First-principles data

rev-vdW-DF2 run on TiCl4 adsorbed at the bare (110) facet of RuO2, coverage 0.85 per nm², reacted: split into TiCl2 (on O and Ru) and 2 × Cl (on Ru), 2 Ti-Cl bonds opened (remark: the same calculation in r2SCAN+rVV10 missed its lab check; other products may be lower) finished: adsorption energy of the reacted state relative to the gas-phase molecule (negative if exothermic) = -3.05 eV
RPBE + harmonic transition-state theory on rescaled r2SCAN geometries and vibrations run on cubic ruthenium monoaluminide (Pm-3m), diffusion of interstitial B (remark: not checked against measurements) finished: base-10 logarithm of the diffusivity D (m²/s) at 100 °C = -23.1, base-10 logarithm of the diffusivity D (m²/s) at 400 °C = -15.3, base-10 logarithm of the diffusivity D (m²/s) at 800 °C = -11.7, diffusion activation energy Q (from the slope of the Arrhenius plot at 400 °C) = 1.30 eV, common logarithm of the diffusion frequency factor D₀ in m²/s at 400 °C = -5.6
transition-state theory with Eckart tunneling on r2SCAN-D4//ωB97X-D3(BJ) run on gas-phase reaction Hf(CH3O)(MeCp)2(CH3) + SiH3OH → Hf(OSiH3)(CH3O)(MeCp)(CH3) + MeCpH, second reactant: a molecular model of a lone silanol, in its smallest model; surface modeled: silica; MeCpH: 1-methylcyclopentadiene (remark: not checked against measurements) finished: log10 rate constant (cm3 molecule-1 s-1, 100 °C, high-P limit) = -20.0, log10 rate constant (cm3 molecule-1 s-1, 200 °C, high-P limit) = -19.1, log10 rate constant (cm3 molecule-1 s-1, 300 °C, high-P limit) = -18.5, log10 rate constant (cm3 molecule-1 s-1, 400 °C, high-P limit) = -18.0
r2SCAN+rVV10 run on 5-atom W nanocluster on a single-layer 1T-HfS2 nanosheet, lowest heaped or upright form finished: shortest W-W internuclear distance in the cluster = 2.44 Å, shortest adsorbate–S(surface) distance = 2.24 Å, total Bader charge of the cluster = 1.90 e, Σm_Hirshfeld over the cluster atoms (spin only) = 0.1 μ_B, energy to detach the cluster from the support with its shape held frozen (positive if bound) = 8.28 eV
HSEsol run on α-quartz SiO2 (P3221), Pt on Si's site, in its lowest form at each charge (remark: a doubtful state; the supercell may bias an open shell's anisotropy; depends on the cell's size; not checked against measurements) finished: biaxial strain coefficient of the formation energy ((001) plane, tensile strain positive) in charge state -1, Fermi energy at the valence-band maximum = -112 meV/%, lowest slope of formation energy vs. tensile strain among defect orientations, uniaxial stress along [100], charge -1, Fermi level at the valence band maximum = -82 meV/%, formation energy change per unit tensile strain under [100] uniaxial stress, highest value over orientations, q = -1, EF at the valence band maximum = 5 meV/%
r2SCAN meta-GGA run on an extra Ru atom in amorphous ZrB2, relaxed from the largest voids, mean over sites (remark: not checked against measurements; a learned potential made the glass) finished: insertion energy relative to bulk Ru = -0.27 eV
ωB97M-V/SMD//B3LYP-D4 run on first intermediate in the aqueous cleavage of the Si-O bond of Si(OH)2F-OSiH3 (a cluster model of SiO2) by acetic acid, 3 further explicit waters, etchant at 1 mol/L, associative path; at this point: adduct finished: Wiberg bond order (WBO) of the silicon–oxygen bond to the leaving group = 0.68, intrinsic atomic orbital (IAO) charge on the Si center = 1.91 e, IAO-derived partial atomic charge on the O being displaced = -1.02 e
r2SCAN+rVV10 run on single Ru atom on freestanding pristine hexagonal bilayer SiO2 (remark: this method missed its lab check) finished: maximum binding energy over all sites, relative to the free atom (positive = bound) = 0.34 eV, ETS (through-sheet penetration, free atom = 0) = -0.04 eV, most favorable site energy measured from bulk ruthenium = 6.33 eV, saddle-point energy for Ru permeation through the sheet, relative to bulk Ru = 6.63 eV